Q: What does SCAN give for tungsten digermanide (WGe₂) in I4/mmm, #139 (-0.5% strain applied along the [110] axis)?
A: The average DOS within approximately ±0.2 eV of the Fermi level is 0.184 states/eV per atom and the average Fermi velocity is 4.792 10⁵ m/s.

Task: estimate the HISS+SOC result for AsBiLa₄Sb₂ in P2/m, #10.
Answer: calculated band-gap energy 0.0 eV

Task: estimate the GLLB-SC result for α-tin(II) sulfide (under an applied pressure of 4.5 GPa).
Answer: calculated band-gap energy 0.9 eV
Measurements on SnS (Pnma) at ambient pressure find a band gap of 1.08 eV (300 K, optical absorption).

Task: estimate the DFT (r2SCAN) result for RaS2 in C2/c (+0.8% biaxial strain in the (001) plane).
Answer: lowest optical-branch frequency at the BZ center (negative for an imaginary mode) 51.19 cm-1